{"formula": "MgCo4Ga3", "sg": "No. 166", "case": "Si-on-Ga substitution (Si_{Ga}) (8-fold site), 1 in 12", "xc": "DFT (r2SCAN)", "density of states within about 0.4 eV of the Fermi level [states/eV per atom]": 0.368}
{"formula": "Ba2PdAg3Sb4", "sg": "No. 115", "case": "neutral native Ag interstitial (Ag_{i}), 30-atom cell", "xc": "DFT (PBEsol)", "remark": "doubtful", "density of states within about 0.4 eV of the Fermi level [states/eV per atom]": 0.349}
{"formula": "NbW2MoB4", "sg": "Amm2", "case": "Ga substituting for B (site 1 of 3), 1 in 12", "xc": "LAK", "density of states within about 0.4 eV of the Fermi level [states/eV per atom]": 0.368}
{"formula": "Y2CoIn8", "sg": "No. 65", "xc": "HISS", "density of states within about 0.4 eV of the Fermi level [states/eV per atom]": 0.311}
{"formula": "Hf2Ti2VSe10", "case": "As-on-Se substitution (As_{Se}) (next to 1 Hf and 2 Ti) in a sheet, 10% As", "xc": "DFT (LDA)", "density of states within about 0.4 eV of the Fermi level [states/eV per atom]": 0.466, "spin polarisation near the Fermi level [%]": 3.25, "net spin moment of the cell [μB]": 0.205, "largest spin moment on one atom [μB]": 0.165}
{"formula": "Mg3Y3CuZnGa", "sg": "No. 143", "case": "neutral Ga-on-Y antisite defect (Ga_{Y}), 27-atom cell", "xc": "HISS", "density of states within about 0.4 eV of the Fermi level [states/eV per atom]": 0.502}
{"formula": "PtCoRh4Al6", "sg": "No. 38", "xc": "DFT (PBEsol)", "density of states within about 0.4 eV of the Fermi level [states/eV per atom]": 0.355, "energy of mixing from PtCo5Al6 and PtRh5Al6 in the Cmmm structure [meV/atom]": 9.028}
{"formula": "Ti2V2GeSi", "sg": "P4mm", "case": "Ta substituting for V, 1 in 8", "xc": "DFT (LDA)", "density of states within about 0.4 eV of the Fermi level [states/eV per atom]": 0.604}
{"formula": "HfPd14Ag", "sg": "P4/mmm", "xc": "r2SCAN-L", "density of states within about 0.4 eV of the Fermi level [states/eV per atom]": 1.107}
{"formula": "CoNiCuAl2", "sg": "No. 156", "xc": "WC", "density of states within about 0.4 eV of the Fermi level [states/eV per atom]": 0.600}
{"formula": "Ti6V2CN3", "sg": "No. 8", "case": "Pb-on-Ti substitution (Pb_{Ti}) (site 1 of 6), 1 in 18", "xc": "DFT (r2SCAN)", "density of states within about 0.4 eV of the Fermi level [states/eV per atom]": 0.624}
{"formula": "Ti4AuZn", "sg": "No. 123", "case": "Nb-on-Ti substitution (Nb_{Ti}) (next to 8 Ti and 4 Zn), 1 in 16", "xc": "WC", "density of states within about 0.4 eV of the Fermi level [states/eV per atom]": 0.829}